B3LYP-D4/C-PCM gives the first intermediate in the aqueous cleavage of the Ge-Ge bond of Ge(OH)-Ge at a corner of a ten-atom cage cut from germanium and capped with H, as on a (111) face (a cluster model of germanium) by HF2⁻ (3 further explicit waters, etchant at 1 mol/L, associative path; at this point: adduct) a Ge-Ge distance (bond to the leaving group) of 2.536 Å, a Ge-F distance (new bond) of 2.138 Å and an angle between the new bond and the bond to the leaving group of 168 degrees.

B3LYP-D4/C-PCM gives the second intermediate in the aqueous oxidation of the Ge-Ge bond of Ge(OH)F2-GeH3 (a cluster model of germanium) by H2O2 (3 further explicit waters, etchant at 1 mol/L, multistep oxidation; at this point: with the bond broken and nothing in its place) a Ge-Ge distance (bond to the leaving group) of 6.168 Å.

B3LYP-D4/C-PCM gives the first transition state in the aqueous cleavage of the Ge-Ge bond of Ge(OH)-Ge at a corner of a ten-atom cage cut from germanium and capped with H, as on a (111) face (a cluster model of germanium) by HF (3 further explicit waters, etchant at 1 mol/L, associative path; at this point: Ge-F forms) a Ge-Ge distance (bond to the leaving group) of 2.445 Å, a magnitude of the imaginary frequency of 68 cm-1, a Ge-F distance (forming bond) of 2.554 Å and an angle between the forming bond and the bond to the leaving group of 80 degrees.